Task: estimate the r2SCAN+rVV10 result for C11H16O2 (P21).
Answer: avg. Bader vol. (C) 9.6 Å³, avg. Bader vol. (H) 6.0 Å³ and avg. Bader vol. (O) 15.8 Å³